YAgSSe in Cmm2, no. 35, +1.5% [010] uniaxial strain
functional: r2SCAN meta-GGA
lowest ω_opt(Γ) (< 0 if imaginary): 32.63 1/cm

ScIn2AlN4 in R-3m, no. 166
functional: PET-OMAD-S (machine-learned potential)
lowest ω_opt(Γ) (< 0 if imaginary): 96.22 1/cm
direction-averaged lattice contribution to the thermal conductivity at room temperature: 6.879 W m⁻¹ K⁻¹
phonon thermal conductivity perpendicular to the c-axis at room temperature: 7.532 W m⁻¹ K⁻¹
phonon thermal conductivity along the c-axis at room temperature: 5.574 W m⁻¹ K⁻¹
average κ_L at room temperature (isotopically pure): 6.884 W m⁻¹ K⁻¹

VGeSb in I4mm
functional: PET-OMAD-S (machine-learned potential)
lowest ω_opt(Γ) (< 0 if imaginary): 140.6 1/cm

Gd2ScInO in P4/mmm, no. 123
functional: DFT (PBEsol)
remark: not the ground state
lowest ω_opt(Γ) (< 0 if imaginary): 94.17 1/cm

YPb2SbO6 in C2/m, no. 12, [001]–[010] shear strain: +1.5%
functional: r2SCAN meta-GGA
lowest ω_opt(Γ) (< 0 if imaginary): -41.82 1/cm

Ti2NbGe3 in P-6m2, no. 187
functional: DFT (PBEsol)
lowest ω_opt(Γ) (< 0 if imaginary): 75.33 1/cm
phonon-limited basal-plane resistivity at room temperature: 21.98 uOhm cm
c-axis ρ_e-ph at room temperature: 54.86 uOhm cm
e-ph coupling constant: 0.484
electronic mean free path at room temperature: 4.690 nm

Cd7ZnSe8 in P3m1
functional: DFT (PBEsol)
lowest ω_opt(Γ) (< 0 if imaginary): 17.03 1/cm
direction-averaged lattice contribution to the thermal conductivity at room temperature: 4.417 W m⁻¹ K⁻¹
phonon thermal conductivity perpendicular to the c-axis at room temperature: 4.479 W m⁻¹ K⁻¹
phonon thermal conductivity along the c-axis at room temperature: 4.294 W m⁻¹ K⁻¹
average κ_L at room temperature (isotopically pure): 4.493 W m⁻¹ K⁻¹

TiS2 in Pca2_1, no. 29
functional: MACE-MPA-0 (machine-learned potential)
lowest ω_opt(Γ) (< 0 if imaginary): 98.69 1/cm

NbWSSe3 in P3m1, no. 156
functional: GFN1-xTB (tight binding)
lowest ω_opt(Γ) (< 0 if imaginary): 13.62 1/cm

PtCu3Ag2 in P-3m1, no. 164, in the unit cell of NiCu3Ag2
functional: r2SCAN meta-GGA
lowest ω_opt(Γ) (< 0 if imaginary): 47.01 1/cm

HfRu3B in Pm-3m, no. 221
functional: MACE-MPA-0 (machine-learned potential)
lowest ω_opt(Γ) (< 0 if imaginary): 104.7 1/cm

Zr8AgAuIn2 in C2/m, no. 12, (001) plane strained biaxially by +1%
functional: PET-MAD-S 1.6 (machine-learned potential)
remark: doubtful: it relaxed to a cell whose proportions differ from the given one's by over 8%
lowest ω_opt(Γ) (< 0 if imaginary): 55.87 1/cm

Mg3W2N6 in I4/mmm, no. 139
functional: SevenNet-l3i5 (machine-learned potential)
lowest ω_opt(Γ) (< 0 if imaginary): -171.2 1/cm

Mg2Sn3S3Se2 in R-3m, no. 166
functional: DFT (PBEsol)
lowest ω_opt(Γ) (< 0 if imaginary): 43.11 1/cm

monoclinic WO3 in P21/c, -3% uniaxial strain along [100]
functional: B3LYP
remark: doubtful
lowest ω_opt(Γ) (< 0 if imaginary): 23.46 1/cm

ThNBr in P4/nmm, no. 129, (001) plane strained biaxially by -0.5%
functional: HSE06 hybrid DFT
remark: doubtful: it relaxed to a cell whose proportions differ from the given one's by over 8%
lowest ω_opt(Γ) (< 0 if imaginary): 64.45 1/cm